ordered W0.5Mo0.5B2 (space group P-6m2), vanadium on the tungsten site, 16.7% V
functional: PW91+SOC
density of electronic states g(E) within roughly 0.4 eV on either side of the Fermi level: 0.291 states/eV per atom